* clean (0001) surface of ruthenium, band of the antisymmetric Mo-F stretch of F bonded to Mo and Ru (the higher in wavenumber of 2 such; one mode per cell) at the reacting site after the step MoF6 → MoF5* + F*, 1.0 nm² cell: DFT-PBEsol (remark: not checked against measurements; the product may have lower forms) IIR per cell (E ⊥ surface) 0.0 km/mol
* amorphous SiO2 with 4.1 OH per nm², band of the Si-O stretch of OH bonded to Si (mixed with the bend of OH bonded to Si; motion of the slab's own bonds; the higher in wavenumber of 2 such; one mode per cell) at the reacting site after the step O-H* + Si(nPr)Cl3 → O-Si(nPr)Cl2* + HCl, 1.5 nm² cell: DFT-PBEsol (remark: not checked against measurements; one small patch, and a learned potential made the glass; the product may have lower forms) IIR per cell (E ⊥ surface) 1.2 km/mol
* aminated monoclinic HfO2(001) with 3.8 bridging NH2 and 3.8 bridging OH per nm², band of the Mo-O stretch of O bonded to Hf and Mo (mixed with the wag of NH2 bonded to two Hf; one mode per cell) at the reacting site after the step N-H* + MoO2Cl2 → N-MoO2Cl* + HCl, 1.1 nm² cell: DFT-PBEsol (remark: not checked against measurements; the product may have lower forms; rough, from few k-points) per-cell infrared absorption intensity summed over x and y in the surface plane 410 km/mol
* NH2/NH-terminated β-Si3N4(0001) (6.0 NH2 nm⁻², 6.0 NH nm⁻²), band of the antisymmetric N-H stretch of weakly hydrogen-bonded NH2 bonded to Si (2 modes per cell) at the reacting site after the step N-H* + Mo(NtBu)2(NMe2)2 → N-Mo(NtBu)2(NMe2)* + HNMe2, 1.5 nm² cell: DFT-PBEsol (remark: not checked against measurements; the product may have lower forms) IIR per cell (E ⊥ surface) 33 km/mol
* clean (110) surface of molybdenum, band of the antisymmetric C-H stretch of CH3 bonded to Pt (2 modes per cell) at the reacting site after the step Pt(MeCp)Me3 → Pt(MeCp)Me2* + Me*, 1.1 nm² cell: rev-vdW-DF2 (remark: not checked against measurements; other bonds also changed, which the equation doesn't show; the product may have lower forms) IIR per cell (E ⊥ surface) 1.6 km/mol
* Si(001)-2×1 with all other surface sites capped by H, band of the antisymmetric deformation of GeH3 bonded to Ge (4 modes per cell) at the reacting site after the step Ge2H6(g) → GeH3* + GeH3* (at neighbouring atoms of two dimers in one row (bare Ge and bare Ge)), 2.4 nm² cell: r²SCAN+rVV10 (remark: not checked against measurements; the product may have lower forms) IIR per cell (E ⊥ surface) 4.5 km/mol
* amorphous InGaZnO4 slab bearing 6.9 OH per square nanometer of surface, band of the bend of OH bonded to Ga and In (the 2nd highest in wavenumber of 4 such; one mode per cell) at the reacting site before the step O-H* + O-WF5* → (O)2WF4* + HF (earlier: WF6 binds at O-H and loses F as HF), 1.2 nm² cell: DFT-PBEsol (remark: not checked against measurements; one small patch, and a learned potential made the glass) IIR per cell (E ⊥ surface) 1.5 km/mol
* H-saturated Si0.5Ge0.5(100)-(2×1) with one H per dimerized surface atom, band of the antisymmetric C-H stretch of CH3 bonded to C (6 modes per cell) at the reacting site after the step Si-H* + Hf(NEtMe)4 → Si-Hf(NEtMe)3* + HNEtMe, 1.2 nm² cell: r²SCAN+rVV10 (remark: not checked against measurements; one random arrangement of the alloy; the product may have lower forms) IIR per cell (E ⊥ surface) 33 km/mol
* InP(100)-(2×2), ending in P dimers with one H each, band of the bend of PH bonded to two In and P (the lower in wavenumber of 2 such; 4 modes per cell), 1.4 nm² cell: DFT-PBEsol (remark: not checked against measurements) IIR per cell (E ⊥ surface) 0.0 km/mol